At the level of a mean-field microkinetic model on RPBE//rev-vdW-DF2 (worse than guessing on published processes), Ir thermal ALD on Ir(211) with CpIr(cod) as precursor and NH$_3$ as co-reactant (doses: 10 Pa for 2 s then 100 Pa for 10 s, with 5 s purges, cod: 1,5-cyclooctadiene) (remark: this model missed its lab check; every site acts as a step edge in the model; the precursor already loosens a ligand as it lands; the model has no sink for the precursor's carbon, so any that stays limits growth; no sign that the precursor is stable) shows a T$_{max}$ of the ALD window (temperature scan from 50 to 400 °C) of 400 °C.
At the level of a mean-field microkinetic model on rev-vdW-DF2 (worse than guessing on published processes), Cu on Cu(111) by thermal ALD, Cu(P(CH$_3$)$_3$)Cp/N$_2$H$_4$ (doses: 10 Pa for 2 s then 100 Pa for 10 s, with 5 s purges) (remark: this model missed its lab check; the precursor already loosens a ligand as it lands; the model has no sink for the precursor's carbon, so any that stays limits growth; no sign that the precursor is stable; the precursor may go on decomposing, so the real window may end far lower; the film may be impure) shows a T$_{max}$ of the ALD window (temperature scan from 50 to 400 °C) of 400 °C.
According to a mean-field microkinetic model on rev-vdW-DF2 (worse than guessing on published processes), Rh growth on Rh(211) by thermal ALD with (1,3-cyclohexadiene)(ethylcyclopentadienyl)rhodium followed by H$_2$ (doses: 10 Pa for 2 s then 100 Pa for 10 s, with 5 s purges, chd: 1,3-cyclohexadiene) (remark: this model missed its lab check; every site acts as a step edge in the model; the precursor already loosens a ligand as it lands; the model has no sink for the precursor's carbon, so any that stays limits growth; no sign that the precursor is stable; rests on which adsorbates are assumed to crowd each other; the precursor may go on decomposing, so the real window may end far lower; the film may be impure) has a T$_{max}$ of the ALD window (temperature scan from 50 to 400 °C) of 400 °C.
At the level of a mean-field microkinetic model on optB88-vdW//rev-vdW-DF2 (worse than guessing on published processes), thermally activated ALD of ruthenium on Ru(10$\bar{1}$1) using Ru(η6-C6H5Et)(η4-1,3-C6H8)/HCOOH cycles (doses: 10 Pa for 2 s then 100 Pa for 10 s, with 5 s purges, PhEt: ethylbenzene, chd: 1,3-cyclohexadiene) (remark: this model missed its lab check; the model has no sink for the precursor's carbon, so any that stays limits growth; no sign that the precursor is stable) shows a T$_{max}$ of the ALD window (temperature scan from 50 to 400 °C) of 400 °C.